Calculated properties

crystal, symmetry, system, method, adsorption energy of OH calculated with the RPBE functional [eV]
Na3Li4Ca4Bi5, I-4, (120) surface, RPBE, -1.57